{"formula": "monoclinic (P21/c) Hf0.5Zr0.5O2 with Ta on 6.25% of cation sites and N on 3.12% of anion sites", "case": "stress-free, one quasi-random Hf15Zr15Ta2O62N2 cell", "xc": "r²SCAN+rVV10", "mean Born effective charge of Ta [e]": 5.98, "mean Born effective charge of Hf [e]": 5.23, "mean Born effective charge of Zr [e]": 5.26, "mean Born effective charge of O [e]": -2.63, "mean Born effective charge of N [e]": -3.18}
{"formula": "ZrO2:(Ba,Ta) in the polar Pca2₁ phase, on 3.12% and 6.25% of cation sites respectively", "case": "stress-free, one quasi-random Zr29Ta2BaO64 cell", "xc": "r²SCAN+rVV10", "mean Born effective charge of Ta [e]": 6.31, "mean Born effective charge of Zr [e]": 5.39, "mean Born effective charge of Ba [e]": 2.91, "mean Born effective charge of O [e]": -2.68}